PBEsol on HSE06 geometries run on diamond cubic Si (Fd-3m), Y on Si's site, charge 0, spin 1/2, about C1 symmetry, nucleus: Si with 3 Si at 2.30 to 2.34 Å and 1 Y at 2.70 Å, 5.12 Å from the atom with the most spin (remark: sensitive to the k-mesh) finished: Voronoi spin population of the atom = 0.097 electrons
r2SCAN on HSE06 geometries run on 4H-SiC (P63mc), Ti on Si's site next to a vacancy of Si, 4H polytype, charge -3, spin 1/2, on the hexagonal site of Si and the quasi-cubic site of Si, about C1 symmetry, nucleus: Si with 4 C at 1.83 to 1.91 Å, 1.83 Å from the atom with the most spin, the higher in isotropic coupling's size of 2 such finished: Voronoi spin population of the atom = 0.004 electrons
DD-PBE0 on HSE06 geometries run on baddeleyite-type hafnia, interstitial iron atom (Fe_{i}), charge +3, spin 3/2, about Ci symmetry, nucleus: Hf with 7 O at 2.03 to 2.23 Å, 3.01 Å from the atom with the most spin, mean of 2 alike finished: Voronoi spin population of the atom = 0.001 electrons
DD-PBE0 on HSE06 geometries run on beta-silicon nitride (No. 176), silicon-site tin (SnSi), charge -1, spin 1/2, about Cs symmetry, nucleus: Sn with 4 N at 2.03 to 2.11 Å, part of the defect and with the most spin (remark: this charge is never the stable one) finished: Voronoi spin population of the atom = 0.406 electrons
PBEsol on HSE06 geometries run on α-quartz silica (No. 154), interstitial fluorine atom (F_{i}), charge 0, spin 1/2, about C1 symmetry, nucleus: Si with 4 O at 1.59 to 1.62 Å, 3.63 Å from the atom with the most spin finished: Voronoi spin population of the atom = 0.008 electrons
PBEsol on HSE06 geometries run on hexagonal lanthana, lanthanum-site aluminum (AlLa), charge +1, spin 1/2, about Cs symmetry, nucleus: La with 7 O at 2.34 to 2.80 Å, 2.8 Å from the atom with the most spin, mean of 2 alike finished: Voronoi spin population of the atom = -0.005 electrons
r2SCAN on HSE06 geometries run on zinc-blende SiGe (No. 216), silicon-site nitrogen (NSi), an ordered alloy, charge 0, spin 1/2, about Td symmetry, nucleus: Si with 4 Ge at 2.39 to 2.44 Å, 2.44 Å from the atom with the most spin, mean of 12 alike finished: Voronoi spin population of the atom = 0.015 electrons